Calculated properties

When a N vacancy next to a S dopant on a N site in wurtzite aluminium nitride (in the lowest-energy configuration along its migration path) is calculated with r²SCAN (remark: the pair may not be bound; a rival form or path lies close; a doubtful electronic state; not checked against measurements), the relaxation volume in charge state +2 with the Fermi level at the valence band maximum is 11.9 Å³ and the Ω_rel for q = +2 with E_F at the conduction-band minimum is 25.4 Å³.